DFT results

Compound & Space group & System & Functional & WF [eV] \\
\hline
RhNi3Se8 & P-3m1 & two-dimensional (2D) nanosheet, 2-layer stack & rVV10 & 5.4 \\
CaRuP & - & film, in (100) orientation,, ~12 Å thick, indexed on the ordered crystal's axes & HSE06 hybrid DFT & 3.1 \\